Calculated properties

beta-trisilicon tetranitride, neutral silicon self-interstitial (Siᵢ), 28-atom supercell, N-rich conditions; r2SCAN+D4 (remark: doubtful: it includes the strain energy of another functional's geometry); formation energy E_f 9.97 eV
Li2TaNbO6 (R3), neutral O vacancy (site 2 of 2), 40-atom cell, from the pure elements; rVV10 (remark: doubtful: it includes the strain energy of another functional's geometry); formation energy E_f 6.32 eV
SnSi₂ (P3m1, #156), neutral tin vacancy (V_Sn) (site 1 of 4), 36-atom supercell, Sn-rich conditions; PET-OMat-S (machine-learned potential); formation energy E_f 2.50 eV
tetragonal moly disilicide, neutral carbon interstitial defect (Cᵢ), 27-atom supercell, Si-rich conditions; SevenNet-l3i5 (machine-learned potential); formation energy E_f 2.57 eV
BaSrTi2O6 (Cm), neutral O vacancy (site 2 of 4), 30-atom cell, from the pure elements; DFT-PBEsol; formation energy E_f 5.27 eV
LuInAsCl, neutral chlorine vacancy (V_Cl) in a sheet, 36-atom supercell, referenced to the pure elements; WC (remark: doubtful: it includes the strain energy of another functional's geometry); formation energy E_f 4.54 eV
Ti₃MoAl₈ (Imm2, #44), neutral titanium-on-aluminum antisite (Ti_Al) (site 1 of 8), 24-atom supercell, referenced to the pure elements; DFT-PBEsol; formation energy E_f 0.06 eV
W2B (I4/mcm), neutral W vacancy, under -2% of biaxial strain in the (001) plane, 24-atom cell, W-rich; DFT-PBEsol (remark: doubtful: it includes the strain energy of another functional's geometry); formation energy E_f 3.00 eV
CaCo₂As₂ (I4/mmm, #139), neutral calcium vacancy (V_Ca), 25-atom supercell, referenced to the pure elements; DFT-PBE; formation energy E_f 2.65 eV
ordered CdS₀.₅Se₀.₅ (P3m1, #156), neutral sulfur vacancy (V_S) (site 3 of 3), 36-atom supercell, referenced to the pure elements; DFT (r2SCAN); formation energy E_f 3.08 eV
ordered Mg₀.₅Cd₀.₅Se (R3m, #160), neutral selenium-on-magnesium antisite (Se_Mg), 28-atom supercell, referenced to the pure elements; PBE+D3 (remark: doubtful: it includes the strain energy of another functional's geometry); formation energy E_f 4.01 eV
ordered In₀.₄Ga₀.₆P₀.₆As₀.₄ (Cm, #8), neutral phosphorus vacancy (V_P) (next to 1 Ga and 3 In), 30-atom supercell, referenced to the pure elements; MACE-MPA-0 (machine-learned potential); formation energy E_f 1.87 eV
Ga2AlAs3 (P21), neutral Al vacancy, 24-atom cell, from the pure elements; r2SCAN+D4 (remark: doubtful: it includes the strain energy of another functional's geometry); formation energy E_f 4.19 eV
TaNb3PN3 (Pm), neutral P-on-N antisite (site 1 of 3), 32-atom cell, from the pure elements; PET-OMat-S (machine-learned potential); formation energy E_f 1.23 eV
ordered W₀.₂₅Mo₀.₇₅Se₂ (P-6m2, #187), neutral selenium vacancy (V_Se) (site 3 of 4), 36-atom supercell, referenced to the pure elements; DFT-PBE (remark: doubtful: it includes the strain energy of another functional's geometry); formation energy E_f 2.48 eV
wurtzite magnesium telluride, neutral tellurium vacancy (V_Te), 36-atom supercell, Te-rich conditions; PET-OMat-S (machine-learned potential); formation energy E_f 3.60 eV
CoAuSi2 (Pmn21), neutral Si vacancy (site 2 of 2), 32-atom cell, from the pure elements; PET-OMat-S (machine-learned potential); formation energy E_f 0.00 eV
cadmium diarsenide (I4₁22, #98), neutral cadmium self-interstitial (Cdᵢ), 24-atom supercell, As-rich conditions; DFT-PBEsol; formation energy E_f 1.05 eV
PtNiSi₂ (Pmc2₁, #26), neutral platinum self-interstitial (Ptᵢ), 32-atom supercell, referenced to the pure elements; AM05 (remark: doubtful: it includes the strain energy of another functional's geometry); formation energy E_f 0.53 eV
ordered Si₀.₅Ge₀.₅ (P-3m1, #164), neutral silicon vacancy (V_Si) (next to 3 Ge and 1 Si), in-plane strain: -1.2% biaxial, plane: (0001), cell size: 32 atoms, μ_Si at the Si-rich limit; MACE-MPA-0 (machine-learned potential); formation energy E_f 2.06 eV
LiTiPO5 (Pnma), neutral O vacancy (site 1 of 4), 32-atom cell, from the pure elements; DFT-PBE (remark: doubtful: it includes the strain energy of another functional's geometry); formation energy E_f 4.14 eV
NaTlO2 (R-3m), neutral Na vacancy, 28-atom cell, from the pure elements; DFT-PBE; formation energy E_f 3.83 eV
MgHg₂ (I4/mmm, #139), neutral hydrogen interstitial defect (Hᵢ), 27-atom supercell, Hg-rich conditions; SevenNet-0 (machine-learned potential) (remark: doubtful: it relaxed to a cell whose proportions differ from the given one's by over 8%); formation energy E_f 0.53 eV
NbSe2, neutral Se vacancy in a sheet, 36-atom cell, Se-rich; DFT-PBE (remark: doubtful: it includes the strain energy of another functional's geometry); formation energy E_f 1.82 eV